Computed values

Task: estimate the binary-encounter-Bethe (BEB) theory on G0W0 levels//ωB97X-D3(BJ) result for gaseous GaF3(CO) (name: carbonyltrifluorogallium) (remark: this method missed its lab check).
Answer: peak total electron-impact ionisation cross-section 8.91 Å²

Q: What does binary-encounter-Bethe (BEB) theory on Hartree-Fock orbitals with an ωB97M-V threshold give for gaseous GeCl2(OH)2 (name: dichlorodihydroxygermane) (remark: this method missed its lab check)?
A: The peak total electron-impact ionisation cross-section is 11.5 Å².

Q: What does binary-encounter-Bethe (BEB) theory on Hartree-Fock orbitals with an ωB97M-V threshold give for gaseous TeO(OH)2 (name: dihydroxooxotellurium) (remark: this method missed its lab check)?
A: The peak total electron-impact ionisation cross-section is 8.53 Å².

Q: What does binary-encounter-Bethe (BEB) theory on Hartree-Fock orbitals with an ωB97M-V threshold give for gaseous GaMe(OSiH3) (name: methyl(siloxo)gallium) (remark: this method missed its lab check)?
A: The peak total electron-impact ionisation cross-section is 11.2 Å².

Task: estimate the binary-encounter-Bethe (BEB) theory on Hartree-Fock orbitals with an ωB97M-V threshold result for gaseous SiMe2(SH) (name: dimethyl(sulfanyl)silicon) (remark: this method missed its lab check).
Answer: peak total electron-impact ionisation cross-section 13.3 Å²

Task: estimate the binary-encounter-Bethe (BEB) theory on Hartree-Fock orbitals with an ωB97M-V threshold result for gaseous SnEt2 (name: diethyltin) (remark: this method missed its lab check).
Answer: peak total electron-impact ionisation cross-section 16.0 Å²

Q: What does binary-encounter-Bethe (BEB) theory on Hartree-Fock orbitals with an ωB97M-V threshold give for gaseous GaMe2Br (name: bromodimethylgallium) (remark: this method missed its lab check)?
A: The peak total electron-impact ionisation cross-section is 12.8 Å².

Q: What does binary-encounter-Bethe (BEB) theory on G0W0 levels//ωB97X-D3(BJ) give for gaseous MoHF (name: fluorohydridomolybdenum) (remark: not checked against measurements)?
A: The peak total electron-impact ionisation cross-section is 7.59 Å² and the electron energy at the ionization cross section maximum is 78 eV.

Q: What does binary-encounter-Bethe (BEB) theory on G0W0 levels//ωB97X-D3(BJ) give for gaseous IrCp(CO)(NMe3) (name: carbonyl(cyclopentadienyl)(trimethylamine)iridium) (remark: not checked against measurements)?
A: The peak total electron-impact ionisation cross-section is 36.4 Å² and the electron energy at the ionization cross section maximum is 72 eV.

Q: What does binary-encounter-Bethe (BEB) theory on Hartree-Fock orbitals with an ωB97M-V threshold give for gaseous Zn(CF3)2 (name: bis(trifluoromethyl)zinc) (remark: this method missed its lab check; its ionization threshold is unsure)?
A: The peak total electron-impact ionisation cross-section is 10.8 Å².

Q: What does binary-encounter-Bethe (BEB) theory on G0W0 levels//ωB97X-D3(BJ) give for gaseous MoSF4 (name: tetrafluorosulfidomolybdenum) (remark: not checked against measurements)?
A: The peak total electron-impact ionisation cross-section is 11.9 Å² and the electron energy at the ionization cross section maximum is 100 eV.

Q: What does binary-encounter-Bethe (BEB) theory on Hartree-Fock orbitals with an ωB97M-V threshold give for gaseous Zn(allyl)Me (name: (allyl)(methyl)zinc) (remark: this method missed its lab check)?
A: The peak total electron-impact ionisation cross-section is 13.5 Å².

Task: estimate the binary-encounter-Bethe (BEB) theory on G0W0 levels//ωB97X-D3(BJ) result for gaseous SiFCl3 (name: trichlorofluorosilane) (remark: this method missed its lab check).
Answer: peak total electron-impact ionisation cross-section 12.8 Å²

Task: estimate the binary-encounter-Bethe (BEB) theory on G0W0 levels//ωB97X-D3(BJ) result for gaseous Si(OH)(OEt) (name: ethoxo(hydroxo)silicon) (remark: this method missed its lab check).
Answer: peak total electron-impact ionisation cross-section 12.7 Å²

Q: What does binary-encounter-Bethe (BEB) theory on Hartree-Fock orbitals with an ωB97M-V threshold give for gaseous ZnMe(OiPr) (name: isopropoxo(methyl)zinc) (remark: this method missed its lab check)?
A: The peak total electron-impact ionisation cross-section is 15.1 Å².

Task: estimate the binary-encounter-Bethe (BEB) theory on Hartree-Fock orbitals with an ωB97M-V threshold result for gaseous GeMe2Cl2 (name: dichlorodimethylgermane) (remark: this method missed its lab check).
Answer: peak total electron-impact ionisation cross-section 14.8 Å²